Calculated properties

Q: What does r2SCAN ΔSCF on r2SCAN+rVV10 geometries give for a surface Si atom (bonded to 3 N, and to O of the adsorbate; 0.3 Å below the adsorbate-free surface's top heavy atom; Si-N 1.61 to 1.80 Å, Si-adsorbate O 1.71 Å) beside intact adsorbed CoCp(CO)2 on β-Si$_{3}$N$_{4}$ (0001) surface without adsorbates (0.67 nm⁻² coverage) (remark: its lab check passed, but had no case like this; the surface is metastable, as it has a lower form)?
A: The core-level Si 2p3/2 binding energy (from the vacuum level of the adsorbate-free surface, calibrated to one measured line) is 106.79 eV, the core-level Si 2p3/2 binding-energy shift (relative to the substrate's own line) is -0.02 eV, the initial-state part of the Si 2p3/2 shift (relative to the substrate's own line) is -0.11 eV and the final-state (screening) part of the Si 2p3/2 shift (relative to the substrate's own line) is 0.09 eV.

Task: estimate the HSE06 ΔSCF on r2SCAN+rVV10 geometries result for a surface Si atom (bonded to Cl and 2 Si, and to O of the adsorbate; 1.9 Å below the adsorbate-free surface's top heavy atom; one of 2 alike) beside reacted SOCl2 (split into Cl2S (with no bond to the surface) and O (on Si)) on (2×1)-reconstructed Si(100) surface with each dimer atom capped by one Cl (0.85 nm⁻² coverage) (remark: its lab check passed, but had no case like this; other products may be lower).
Answer: core-level Si 2p3/2 binding energy (from the vacuum level of the adsorbate-free surface, calibrated to one measured line) 106.72 eV and core-level Si 2p3/2 binding-energy shift (relative to the substrate's own line) 1.65 eV